Computed values

Compound  Symmetry  Functional  Formation enthalpy [eV atom⁻¹]
Bi$_{4}$MnFe$_{3}$O$_{12}$  P1  r2SCAN+U  -1.56
La6Ru2PtCl3  C2/m  r2SCAN+rVV10  -1.36
Hf$_{2}$ZrSe$_{6}$  C2/m  r2SCAN+rVV10  -1.54
KAgPuBr$_{5}$  C2/c  r2SCAN+rVV10  -1.53